{"formula": "amorphous phase of InGaZnO4 (3 K/ps quench)", "case": "O atom (bonded to 2 In and 2 Zn; 2.97 Å from the defect) at an O vacancy holding one H (charge +1; as H on metal; the missing O was bonded to 3 In and 1 Zn; nearest metals Zn at 2.0 Å, In at 2.0 Å, In at 2.7 Å, In at 3.1 Å and Ga at 3.3 Å)", "xc": "HSE06 on r2SCAN geometries", "remark": "such values missed their lab check; a learned potential made the glass; the sign means little, as η is near 1", "¹⁷O quadrupolar coupling constant C_Q [MHz]": -2.44}